DFT results

When NiGe (P4/nmm) (-4.5% biaxial strain in the (110) plane, other dimensions held) is calculated with DFT (r2SCAN), the average nearest-neighbor distance ⟨dNN⟩ is 2.238 Å, the shortest Ni nearest-neighbour distance is 2.238 Å and the maximum first-shell Ni–neighbour separation r_max is 2.717 Å.

When Ba2Ru4Ge2AsP (Amm2) is calculated with PET-OMAD-S (machine-learned potential), the shear modulus (VRH average) is 49.13 GPa, the E_VRH is 120.5 GPa, the frequency of the highest optical mode at Γ in the computed cell is 379.1 cm-1, the ν_VRH is 0.226, the longitudinal wave velocity of the polycrystalline aggregate is 4.251 km s⁻¹ and the polycrystalline shear wave velocity is 2.528 km s⁻¹.

When A15 Mo3Sn (-0.8% (110) biaxial strain) is calculated with r²SCAN+SOC, the mean atomic volume is 16.4 Å³/atom.

When RhBr3 (rhodium(III) bromide) (C2/m) is calculated with DFT (r2SCAN), the calculated energy gap is 1.43 eV.

When TiRu7 (P-6m2) is calculated with hybrid DFT (HSE06), the calculated energy gap is 0.00 eV.

We ran HSE12 on HfV2SiC4 (P3m1) (remark: without LO-TO splitting) and found that its top zone-centre optical mode is 739 cm-1.

We ran MS-PBEl on Y2In2GaN5 (R-3m) and found that its calculated min. direct gap is 1.381 eV.

We ran DFT (PBEsol) on Cs2TaSBr5 (I4mm) and found that its incompressibility is 12 GPa.

We ran rMS-RPBEl on Zr4RhCu (Cmmm) and found that its E_form is -0.37 eV/atom.

We ran vdW-DF on TiW2NbSi4 (Pmm2) (remark: doubtful: it includes the strain energy of another functional's geometry) and found that its E_form is -0.05 eV/atom.

When CdGa4Sb4Te (R3m) is calculated with DFT (r2SCAN), the mass density is 5.569 g cm⁻³, the average nearest-neighbor distance ⟨dNN⟩ is 2.673 Å, the unit cell dimension a is 4.374 Å, the unit-cell parameter c is 54.31 Å and the avg. NN distance at the Sb site (4 neighbors) is 2.674 Å.

When BAl3P3As (Pmm2) is calculated with PET-OMat-S (machine-learned potential), the mean atomic volume is 19.0 Å³/atom.